Formula & Symmetry & Theory & Remark & Formation energy from the elements [eV/atom] \\
\hline
Ru$_{3}$MoV$_{2}$Si$_{3}$ & #38 & BLYP & - & -0.27 \\
SnMoS$_{4}$ & #65 & PBE & doubtful: it includes the strain energy of another functional's geometry & -0.27 \\
PbHfSrBaO$_{6}$ & #131 & MACE-MPA-0 (machine-learned potential) & - & -2.66 \\
VPtS2Se2 & C2/m & LDA & doubtful: it includes the strain energy of another functional's geometry & -0.50 \\